Compound; Symmetry; Theory; Result
triclinic yttrium manganese oxide Y3MnO6; P-1; r²SCAN+U; "largest atom-resolved magnetic moment 3.25 Bohr magnetons; saturation magnetic polarisation Js 0.00 T; energy of the lowest non-ferromagnetic order relative to the ferromagnetic state -9 meV per magnetic atom"
trigonal O2SZn3; P3; r²SCAN+rVV10; "mass per unit volume 5.10 g cm⁻³; energy relative to competing phases 38 meV/atom"
monoclinic O8SiTi3; C2/c; HSE; "K_HSE06 256 GPa; modulus of rigidity from HSE06 117 GPa; Young's modulus calculated with HSE06 305 GPa"
AgAl3As2Se2; P-4m2; r²SCAN; magnetization M 0.00 Bohr magnetons per atom
monoclinic strontium cobalt scandium nitride Sr2Co2ScN3; C2/m; r²SCAN; "mass per unit volume 5.08 g cm⁻³; energy relative to competing phases 155 meV/atom; cohesive energy 4.77 eV per atom"
orthorhombic titanium germanide Ti6Ge5; Ibam; r²SCAN; "shear modulus μ 93 GPa; E-modulus 227 GPa"
trigonal cesium strontium cadmium iodide Cs2SrCdI6; P-3m1; r²SCAN+rVV10; magnetization M 0.00 Bohr magnetons per atom
Zr2RuO6; P21/c; r²SCAN; "mass per unit volume 6.11 g cm⁻³; energy relative to competing phases 113 meV/atom; cohesive energy 6.64 eV per atom"